DFT results

When NO on unpassivated Cu₂O(111) (coverage 0.81 per nm², intact) is calculated with HSE06-D3//r2SCAN+rVV10 (remark: not checked against measurements; distant slab atoms move, so it may depend on the cell's size; the surface is metastable, as it has a lower form), the adsorbate binding energy Eb (more negative = stronger binding) is -0.88 eV.
We ran LAK on r2SCAN geometries on an O atom (bonded to 2 Ga and 2 Zn; 2.78 Å from the defect) at an O vacancy holding two H (charge +2; as one H on metal and a hydroxyl; the missing O was bonded to 4 Zn; nearest metals Zn at 1.9 Å, Zn at 2.0 Å, Zn at 2.4 Å, Zn at 2.7 Å and Zn at 3.5 Å) in amorphous Ga-Zn oxide (Ga:Zn = 1:5) (remark: such values missed their lab check; a learned potential made the glass) and found that its C_Q(¹⁷O) is -2.60 MHz.
We ran LAK on r2SCAN geometries on an In atom (bonded to 6 O; 3.78 Å from the defect) at interstitial H (charge -1; as a hydroxyl; nearest metals In at 2.4 Å, Zn at 2.5 Å, Zn at 2.5 Å, In at 2.6 Å and Zn at 3.4 Å) in non-crystalline In-Zn oxide of metal composition In:Zn = 1:2 (remark: such values missed their lab check, which had only other elements; a learned potential made the glass; it may ionize in a larger cell; metals trap two of the electrons, and in HSE06 such forms are almost never as stable as charge +1) and found that its indium-115 quadrupolar coupling C_Q is 165 MHz.
When an N atom (bonded to 3 Si at 1.85 to 1.87 Å and 1 Se at 1.93 Å; bonded to the added Se; 3.4 Å into the amorphous Si3N4 from the interface) at an N dangling bond (backed by two Si) with Se in place of the N (charge +2; 5.3 Å into the amorphous Si3N4 from the interface) in a stack of layer of SiO₂ on top of Si₃N₄ is calculated with PBEsol ΔSCF on HSE06 geometries (remark: atoms' shifts narrowly missed their lab check; one small model of the interface), the N 1s BE shift vs. the same atom without the defect is 2.13 eV, the initial-state N 1s binding energy shift relative to the same atom in the defect-free structure is 2.87 eV and the final-state relaxation contribution to the N 1s BE shift vs. the same atom with no defect is -0.74 eV.